## (010)-oriented ZrNbNiP surface (space group P2_1/m), 8.9 Å film
HISS results
computed bandgap: 0.00 eV

## SrRuGe3 (space group P63/mmc), (11-20) surface, 9.2 Å film
HISS results
computed bandgap: 0.00 eV

## Sc2Ni2GaSi (space group C2/m)
DFT-PBEsol results
computed bandgap: 0.00 eV

## MnNi4Si6 (space group I-42m)
DFT-HSE06 results
computed bandgap: 0.00 eV